First-principles data

Within PBEsol, harmonic, hexagonal Sr-Co-Al compound SrCo2Al9 (space group P6/mmm, #191) (element: Al) is found to have a lowest non-acoustic phonon frequency at Γ using the PBEsol functional (negative values denote imaginary modes) of 72 1/cm, a GGA-PBEsol frequency of the top Gamma-point phonon excluding the LO shift of 472 1/cm, a minimum phonon wavenumber over wave vectors that double the unit cell (DFT-PBEsol, negative when imaginary) of 60 1/cm, a most negative imaginary-mode wavenumber calculated with the PBEsol functional (0 if none) of 0 1/cm, a PBEsol highest phonon frequency ω_max of 476 1/cm and an average phonon frequency (PBEsol) of 242 1/cm.
Within at 0 K, r2SCAN+rVV10, Li2HgGeTe4 (space group I-4) is found to have a max. clamped EO coefficient r_ij of 11.40 pm/V, a maximum clamped electro-optic figure of merit n³r of 239.3 pm/V and a clamped (n³r/ε)_max with ε along the field of 20.47 pm/V.
K2HfS2F2 (space group C2/m) was studied in r2SCAN, where its E_f equals -2.63 eV atom⁻¹.
Within r2SCAN+rVV10, rhombohedral Ba2CuSbI2 (space group R3m, #160) is found to have a mean atomic volume of 38.5 Å³/atom.